Computed values

[GGA-PBE] tetragonal intermetallic NiRuAl₂ (P4/mmm, no. 123): elastic Debye temperature = 539.3 K
[PET-OMAD-S (machine-learned potential)] orthorhombic ordered Si₀.₅Ge₀.₅ (Imm2, no. 44): elastic Debye temperature = 366.3 K
[r²SCAN] tetragonal intermetallic TiIr₃ (I4/mmm, no. 139): elastic Debye temperature = 436.4 K
[GGA-PBEsol] tetragonal GaBP₂ (P-4m2, no. 115): elastic Debye temperature = 618.1 K